Computed values

* ScTaSe2Te2 [P3m1], -2% uniaxial strain along [11-20]: rev-vdW-DF2 (remark: doubtful: the k-mesh, or the interpolation on it, may be too coarse) DOS near E_F (about ±0.2 eV) 0.637 states/eV per atom
* NbS2Se2Ta, 2D sheet: r²SCAN DOS near E_F (about ±0.2 eV) 0.633 states/eV per atom
* CN2Ta2W [Amm2]: r²SCAN DOS near E_F (about ±0.2 eV) 0.044 states/eV per atom
* AlFeNiRu [F-43m], +1.6% axial strain in the [111] direction: revPBE DOS near E_F (about ±0.2 eV) 0.753 states/eV per atom, average Fermi velocity 2.479 10⁵ m/s, spin polarisation near the Fermi level -62.22 %, largest single-site spin moment (m_max) 2.974 μ_B